formula, space group, theory, remark, magnetic moment [μB per atom]
trigonal Sc6MgN2, P-3m1, DFT-r2SCAN, the magnetic order is undecided, 0.00